{"compound": "BaYAuSeS2", "space_group": "Cmcm", "method": "r2SCAN+rVV10", "field gradient Vzz (Au) [×10²¹ V/m²]": -14.1, "field gradient's asymmetry (Au)": 0.95, "quadrupole coupling size (Au) [MHz]": 187, "highest NQR line (Au) [MHz]": 107}
{"compound": "Y3Mg3Ir2Cu", "space_group": "P-62m", "method": "r²SCAN", "field gradient Vzz (Ir) [×10²¹ V/m²]": 15.9, "field gradient's asymmetry (Ir)": 0.00, "quadrupole coupling size (Ir) [MHz]": 314, "highest NQR line (Ir) [MHz]": 157}
{"compound": "Y3Au2Al4", "space_group": "C2/m", "method": "r²SCAN", "field gradient Vzz (Au) [×10²¹ V/m²]": 34.8, "field gradient's asymmetry (Au)": 0.28, "quadrupole coupling size (Au) [MHz]": 461, "highest NQR line (Au) [MHz]": 233}
{"compound": "C6H18HgMnN4Sb2Se5", "space_group": "P-1", "method": "r2SCAN+rVV10", "field gradient Vzz (Hg) [×10²¹ V/m²]": 23.0, "field gradient's asymmetry (Hg)": 0.64, "quadrupole coupling size (Hg) [MHz]": 216, "highest NQR line (Hg) [MHz]": 115}